Within r2SCAN, Mg4Ag5 [P63/mcm] is found to have a real part ε1 of the complex permittivity for 633 nm light of -18 and an ε″(633 nm) of 14.
Within r2SCAN+U, FeF4 [P212121] is found to have a modulus of rigidity of 20.7 GPa, a modulus of elasticity in tension of 50.5 GPa, a Poisson ratio of 0.22, a ρ_calc of 3.56 g cm⁻³, a K of 28.8 GPa and a universal anisotropy index A^U of 1.7.